(010)-oriented perovskite SrHfS3 surface, SrS termination above S, from the bulk band edges by HSE => conduction band minimum below the vacuum level 2.5 eV